| formula | system | functional | remark | result |
|---|---|---|---|---|
| amorphous InGaZnO_x (In/Ga/Zn molar ratio 4/1/1) | O atom (of a hydroxyl; neighbours Ga at 2.21 Å (which has 5 O), In at 2.22 Å (5 O), In at 2.32 Å (5 O); H at 0.979 Å; 0.98 Å from the defect) at an O vacancy holding two H (charge +2; as one H on metal and a hydroxyl; the missing O was bonded to 3 In; nearest metals In at 2.1 Å, In at 2.1 Å, In at 2.2 Å, In at 3.0 Å and In at 3.5 Å) | LAK on r2SCAN geometries | such values missed their lab check; a learned potential made the glass; the structure isn't a minimum in HSE06 | ¹⁷O quadrupole coupling constant (C_Q) -5.68 MHz; quadrupole asymmetry parameter η 0.53 |
| non-crystalline In₂O₃ | O atom (bonded to 3 In; 3.25 Å from the defect) at an O vacancy holding two H (charge 0; as two H on metals; the missing O was bonded to 3 In; nearest metals In at 2.2 Å, In at 2.3 Å, In at 2.4 Å, In at 3.2 Å and In at 3.2 Å) | HSE06 on r2SCAN geometries | such values missed their lab check; a learned potential made the glass | ¹⁷O quadrupole coupling constant (C_Q) 6.47 MHz |
| amorphous oxide of In and Zn in the atomic ratio 5:1 | O atom (bonded to 3 In and 1 Zn; 2.93 Å from the defect) at an O vacancy holding two H (charge +2; as one H on metal and a hydroxyl; the missing O was bonded to 2 In and 1 Zn; nearest metals Zn at 1.9 Å, In at 2.3 Å, In at 2.5 Å, Zn at 2.7 Å and In at 3.4 Å) | LAK on r2SCAN geometries | such values missed their lab check; a learned potential made the glass | ¹⁷O quadrupole coupling constant (C_Q) 4.52 MHz |
| amorphous oxide of In and Ga in the atomic ratio 1:5 | O atom (bonded to 4 Ga; to 3 Ga without the defect; 3.64 Å from the defect) at an O vacancy holding one H (charge -1; as H on metal; the missing O was bonded to 3 Ga; nearest metals Ga at 1.9 Å, Ga at 2.1 Å, Ga at 2.2 Å, Ga at 3.2 Å and Ga at 3.3 Å) | DFT (r2SCAN) | such values missed their lab check; a learned potential made the glass; metals trap two of the electrons, and in HSE06 such forms are almost never as stable as charge +1; the sign means little, as η is near 1 | ¹⁷O quadrupole coupling constant (C_Q) -1.76 MHz; quadrupole asymmetry parameter η 0.91 |
| amorphous InGaZnO_x (In/Ga/Zn molar ratio 2/1/2) | O atom (bonded to 2 In and 1 Zn; 2.61 Å from the defect) at interstitial H (charge -1; as H on metal; nearest metals Zn at 1.6 Å, In at 2.1 Å, In at 2.6 Å, In at 3.0 Å and In at 3.4 Å) | DFT (r2SCAN) | such values missed their lab check; a learned potential made the glass; usually not the lowest form at this charge; the sign means little, as η is near 1 | ¹⁷O quadrupole coupling constant (C_Q) 5.51 MHz; quadrupole asymmetry parameter η 0.92 |
| amorphous oxide of In and Ga in the atomic ratio 2:1 | O atom (of a hydroxyl; neighbours In at 2.09 Å (which has 6 O), In at 2.32 Å (6 O), In at 2.39 Å (7 O); H at 0.986 Å; 0.99 Å from the defect) at interstitial H (charge -1; as a hydroxyl; nearest metals In at 2.1 Å, In at 2.4 Å, In at 2.4 Å, In at 2.7 Å and In at 2.8 Å) | DFT (r2SCAN) | such values missed their lab check; a learned potential made the glass; the structure isn't a minimum in HSE06; it may ionize in a larger cell; metals trap two of the electrons, and in HSE06 such forms are almost never as stable as charge +1 | ¹⁷O quadrupole coupling constant (C_Q) -6.21 MHz; quadrupole asymmetry parameter η 0.55 |
| amorphous InGaZnO_x (In/Ga/Zn molar ratio 1/4/1) | O atom (bonded to 3 Ga; 2.47 Å from the defect) at interstitial H (charge -1; as H on metal; nearest metals Ga at 1.6 Å, Zn at 1.8 Å, Ga at 2.8 Å, Ga at 2.9 Å and Ga at 3.0 Å) | HSE06 on r2SCAN geometries | such values missed their lab check; a learned potential made the glass; usually not the lowest form at this charge | ¹⁷O quadrupole coupling constant (C_Q) 7.03 MHz |
| amorphous InGaZnO_x (In/Ga/Zn molar ratio 10/1/1) | O atom (bonded to 3 In and 1 Zn at 2.02 to 2.16 Å), pristine, quenched model 6 | DFT (r2SCAN) | such values missed their lab check; a learned potential made the glass; the sign means little, as η is near 1 | ¹⁷O quadrupole coupling constant (C_Q) -1.19 MHz; quadrupole asymmetry parameter η 0.92 |
| amorphous InGaZnO_x (In/Ga/Zn molar ratio 2/3/1) | O atom (bonded to 3 Ga; 2.86 Å from the defect) at an O vacancy holding one H (charge -1; as H on metal; the missing O was bonded to 1 In and 2 Ga; nearest metals Ga at 1.7 Å, In at 1.8 Å, Ga at 2.1 Å, Ga at 3.0 Å and Ga at 3.5 Å) | HSE06 on r2SCAN geometries | such values missed their lab check; a learned potential made the glass; the structure isn't a minimum in HSE06; metals trap two of the electrons, and in HSE06 such forms are almost never as stable as charge +1; includes a lasting rearrangement of the glass | ¹⁷O quadrupole coupling constant (C_Q) 5.55 MHz |
| amorphous InGaZnO_x (In/Ga/Zn molar ratio 5/1/6) | O atom (bonded to 1 Ga and 3 Zn; 3.63 Å from the defect) at interstitial H (charge -1; as H on metal; nearest metals Zn at 1.6 Å, Zn at 1.7 Å, In at 3.1 Å, In at 3.4 Å and Zn at 3.4 Å) | LAK on r2SCAN geometries | such values missed their lab check; a learned potential made the glass; usually not the lowest form at this charge; includes a lasting rearrangement of the glass | ¹⁷O quadrupole coupling constant (C_Q) -2.70 MHz |
| amorphous oxide of In and Zn in the atomic ratio 1:1 | O atom (bonded to 4 In; 3.30 Å from the defect) at an O vacancy (charge 0; the missing O was bonded to 3 In and 1 Zn; nearest metals Zn at 1.6 Å, In at 2.0 Å, In at 2.0 Å, In at 2.9 Å and In at 3.1 Å) | DFT (r2SCAN) | such values missed their lab check; a learned potential made the glass | ¹⁷O quadrupole coupling constant (C_Q) -3.25 MHz; quadrupole asymmetry parameter η 0.88 |
| amorphous oxide of In and Ga in the atomic ratio 3:1 | O atom (bonded to 3 In; 3.00 Å from the defect) at an O vacancy with one H 2.3 Å away (charge -1; as H on metal; the missing O was bonded to 3 In; the metals nearest to the vacant site are In at 1.3 Å, In at 2.0 Å, In at 2.5 Å, In at 3.7 Å and In at 3.8 Å) | LAK on r2SCAN geometries | such values missed their lab check; a learned potential made the glass; the structure isn't a minimum in HSE06; it may ionize in a larger cell; metals trap two of the electrons, and in HSE06 such forms are almost never as stable as charge +1 | ¹⁷O quadrupole coupling constant (C_Q) 5.29 MHz |